Ag3SF2 (C2/m, no. 12), P substitutional on S (P_S), 1 in 5
functional: GGA-PBEsol
density of states within about 0.4 eV of the Fermi level: 0.243 states/eV per atom

Pt2Si3 (P63/mmc, no. 194), Ga substitutional on Si (Ga_Si) (6-fold site), 1 in 24
functional: AM05
density of states within about 0.4 eV of the Fermi level: 0.292 states/eV per atom

Sc4ZnN3 (P63/mmc, no. 194)
functional: OFR2
density of states within about 0.4 eV of the Fermi level: 0.382 states/eV per atom

TaNb15 (Cmmm)
functional: r2SCAN+SOC
density of states within about 0.4 eV of the Fermi level: 1.384 states/eV per atom

GaSe (Fm-3m)
functional: rSCAN
remark: doubtful
density of states within about 0.4 eV of the Fermi level: 0.347 states/eV per atom

Rh5AuIn4 (P4/mmm), Pd substituting for Rh (next to 8 In and 6 Rh), 1 in 20
functional: r2SCAN meta-GGA
density of states within about 0.4 eV of the Fermi level: 0.503 states/eV per atom

Ru2B3 (P63/mmc, no. 194), Os substitutional on Ru (Os_Ru), 1 in 16
functional: GGA-PBEsol
density of states within about 0.4 eV of the Fermi level: 0.208 states/eV per atom

InAu2Sb (Pm, no. 6), neutral missing Sb atom (v_Sb), 32-atom cell
functional: r2SCAN meta-GGA
density of states within about 0.4 eV of the Fermi level: 0.388 states/eV per atom

BaSrPdAg (C2, no. 5)
functional: HSE06 hybrid DFT
density of states within about 0.4 eV of the Fermi level: 0.443 states/eV per atom

TaMo3Se4Te4 (Cm, no. 8), neutral Te on the Mo site (Te_Mo) (site 3 of 3), 24-atom cell
functional: HSE06 hybrid DFT
density of states within about 0.4 eV of the Fermi level: 0.160 states/eV per atom

NbMo3S6Se2 (Pm), Sb substituting for Se (next to 1 Mo and 2 Nb), 1 in 4
functional: GFN1-xTB (tight binding)
density of states within about 0.4 eV of the Fermi level: 0.430 states/eV per atom

Ti6SiC2 (P-6, no. 174)
functional: WC
density of states within about 0.4 eV of the Fermi level: 0.665 states/eV per atom